Simulation summary

Calculations on substitutional Cl (ClC) in diamond (C) (charge state +2, 1 unpaired electron, free-carrier scattering neglected) with r²SCAN + T-matrix and Boltzmann transport (remark: this method missed its lab check on dopants that give free carriers; leaves out scattering by the defect's spin or reorientation) yield a κL at 300 K with 1 × 10¹⁷ defects/cm³ of 2320 W m⁻¹ K⁻¹, a κ_lat(300 K) at a defect concentration of 1×10¹⁸ cm⁻³ of 2140 W m⁻¹ K⁻¹, a lattice thermal conductivity (LTC) with 1 × 10^19 defects/cm^3 at T = 300 K of 1410 W m⁻¹ K⁻¹ and a lattice thermal conductivity (LTC) with 1 × 10^20 defects/cm^3 at T = 300 K of 536 W m⁻¹ K⁻¹.
Calculations on Si substituting for Mo at the coincidence interface of tetragonal MoSi2(110) with Ti(0001) (one antisite atom per 0.71 nm², matched at 4:9 surface cells, rotated by 0.1°, Ti strained by 2.8% and 2.5%) with r²SCAN (remark: this method missed its lab check; an idealized interface, with no sites tried inside the Ti; a lower, rearranged form isn't counted; the conductor would break within itself first) yield a Rice–Wang ΔW_sep per antisite atom, antisite on the MoSi₂ fracture surface (negative = embrittling) of 0.30 eV and a change in the work of separation per unit area, antisite atom on the MoSi₂ fracture surface of 0.07 J/m2.